1. •Ge≡Ge3 defect near the GeO2/Ge(001) interface, 0.9 Å into the Ge from interface 1, total charge 0, reaction: Ge• + HCl → Ge-Cl + H: RPBE (remark: one path at one site in one model; an end point may not be fully relaxed; may include a change elsewhere in the stack; not checked against measurements) initial-state energy on the reaction path, measured from the bare neutral dangling bond and isolated HCl 1.19 eV, apparent activation energy relative to the separated neutral dangling bond and gas-phase HCl 2.87 eV, energy of the final state with respect to the neutral dangling bond plus free HCl 2.62 eV, reaction energy referenced to isolated reactants, with the products fully separated 2.42 eV
2. threefold-coordinated Si with two O and one Si neighbours and an unpaired dangling bond, near the SiO2/Si(111) interface, 1.4 Å into the amorphous SiO2 from interface 1, total charge 0, reaction: Si• + HCl → Si-Cl + H: r²SCAN+rVV10 (remark: one path at one site in one model; the released atom ends up bonded, not free; the start was held apart, and is no minimum; the path dips below its start; not checked against measurements) initial-state energy on the reaction path, measured from the bare neutral dangling bond and isolated HCl 0.02 eV
3. •Si≡Si3 defect near the HfO2/Si(001) interface, 0.6 Å into the Si from interface 1, the upper (001) face of Si against HfO2, total charge 0, reaction: Si• + HCl → Si-Cl + H: RPBE (remark: one path at one site in one model; the bonds that change differ from those named; the released atom ends up bonded, not free; not checked against measurements) initial-state energy on the reaction path, measured from the bare neutral dangling bond and isolated HCl 1.90 eV, energy of the final state with respect to the neutral dangling bond plus free HCl 0.69 eV